Computed values

crystal	symmetry	case	method	substitution energy E_sub [eV]
Rh4Sn3As	Pm	Ni substituting for Rh (next to 1 As, 2 Rh and 5 Sn), 1 in 16	HSE06 hybrid DFT	0.7